Simulation summary

| formula | symmetry | theory | remark | result |
|---|---|---|---|---|
| Sr2BiSbO6 | R-3 | DFT-r2SCAN | - | hole conductivity effective mass (directional harmonic mean) 1.058 m_e; ω_max(Γ) of the simulation cell 683.7 cm^-1 |
| Ta3HfC4 | Pmmm | DFT-r2SCAN | - | density ρ 14.01 g/cm³; average nearest-neighbor distance 2.236 angstrom; a 3.179 angstrom; unit-cell parameter b 4.504 angstrom; cell length c 6.368 angstrom; average of the 6 shortest interatomic distances from the Hf site 2.266 angstrom |
| Sb3GaP4 | P3m1 | WC | doubtful: it includes the strain energy of another functional's geometry | formation energy 0.2 eV per atom |
| LaCu4In | Cmmm | DFT-PBEsol | - | electrical resistivity at 300 K 21 μΩ-cm |